Calculated properties

HISS gives a sheet of NbS2F2 (P-1) (1 layer) a calculated band gap of 3.35 eV.
MEAM (force field) predicts that Pt5Cu7 (C2/m) has a shear modulus (Hill average) of 46.06 GPa, a Young's modulus (Hill average) of 127.3 GPa, a Poisson's ratio (Hill average) of 0.382, a longitudinal speed of sound in a polycrystal of 4.039 km/s, a transverse speed of sound in a polycrystal of 1.767 km/s and an elastic Debye temperature of 250.6 K.
PBEsol gives PbGe3STe3 (Cm, No. 8) a highest zone-centre vibration of the computed cell of 188.3 cm⁻¹.
SCAN+rVV10 gives Mn(Ta)^× in TaVMn2Ir2Al2 (P-4m2, No. 115) (32-atom cell, from the pure elements) (remark: doubtful: it includes the strain energy of another functional's geometry) a defect formation energy of 2.66 eV.
rVV10 predicts that H3CdSI3 (P1, No. 1) has a shear modulus (Hill average) of 3.84 GPa, a Young's modulus (Hill average) of 10.32 GPa and a Poisson's ratio (Hill average) of 0.343.
PBEsol gives ordered Cd0.6Hg0.4Se0.4Te0.6 (Cm, No. 8) (remark: without LO-TO splitting) a top optical phonon of 180 cm⁻¹.
r²SCAN predicts that barium magnesium lead oxide (Ba6MgPbO2) (Fm-3m, No. 225) has a density of 5.323 g/cm³, a mean distance to the nearest neighbour of 2.997 Å, a lattice constant a of 11.07 Å, a mean distance from Mg to its 12 nearest neighbours of 3.914 Å and a mean distance from Pb to its 12 nearest neighbours of 3.914 Å.
r²SCAN+SOC predicts that the (100) surface of Zr-Pt-Ga compound Zr2Pt2Ga (C2/c, No. 15) (13.3 Å film) has a work function of 3.88 eV.
HISS gives Fe(Pt)^× in Fe-Rh-Pt compound Fe4RhPt (F-43m, No. 216) (24-atom cell) a largest spin moment on one atom of 3.516 μB.
PBEsol predicts that V(C)^× in Hf8C2N3 (C2/m, No. 12) (26-atom cell) has a density of states within about 0.4 eV of the Fermi level of 0.481 states/eV per atom.
PBEsol predicts that the (100) surface of barium nickel germanide (BaNiGe) (Pnma, No. 62) (11.7 Å film) has a surface energy of 0.73 J/m².
PBEsol predicts that ordered Cd0.25Hg0.25Zn0.5S (Cm, No. 8) has a mean electron mass of 0.10 electron masses.